| Compound | Space group | Case | Theory | Remark | Energy of formation [eV] |
|---|---|---|---|---|---|
| K3TiTa2O9 (potassium titanium tantalum oxide) | P-3m1, trigonal | point defect Ti_{Ta}^0, 30-atom cell, from the pure elements | SOGGA11 | doubtful: it includes the strain energy of another functional's geometry | 2.6 |
| Hf5In3 intermetallic | P63/mcm, hexagonal | point defect Hf_{i}^0, 32-atom cell, In-rich | r²SCAN | - | 2.6 |
| stannite-type Cu2MnGeSe4 | - | point defect O_{i}^0, 32-atom cell, from the pure elements | PBEsol | - | -0.2 |
| V5P3 (vanadium phosphide) | P63/mcm, hexagonal | point defect C_{i}^0, 32-atom cell, P-rich | r²SCAN | - | -1.3 |
| RbFeSe2 (rubidium iron selenide) | C2/c, monoclinic | point defect V_{Se}^0, 32-atom cell, from the pure elements | MACE-MPA-0 (machine-learned potential) | - | 1.7 |
| La6SnBi | P4/mmm | neutral Bi-on-La antisite (next to 2 Bi, 8 La and 2 Sn), 32-atom cell, from the pure elements | LDA | doubtful: it includes the strain energy of another functional's geometry | -0.8 |
| CaF2 | Pnma | neutral N interstitial, 48-atom cell, Ca-rich | r²SCAN | - | 6.7 |
| Sr2MnFeO6 | P4/mmm | neutral Mn-on-Fe antisite, 40-atom cell, from the pure elements | LDA | doubtful: it includes the strain energy of another functional's geometry | -1.0 |
| Ba4Au2AsP | P2/m | neutral Cu interstitial, 32-atom cell, from the pure elements | r2SCAN+D3(BJ)-ATM | - | 0.7 |
| ordered Mg2Si0.25Ge0.75 | Pm-3m, cubic | point defect V_{Mg}^0, 24-atom cell, from the pure elements | r²SCAN | doubtful | 2.0 |
| Ti2ZnSn intermetallic | P4/mmm, tetragonal | point defect V_{Ti}^0, 32-atom cell, from the pure elements | PBEsol | - | 1.5 |
| Y3Pd8Cu intermetallic | Cm, monoclinic | point defect C_{i}^0, 36-atom cell, from the pure elements | r2SCAN+SOC | doubtful: it includes the strain energy of another functional's geometry | 1.1 |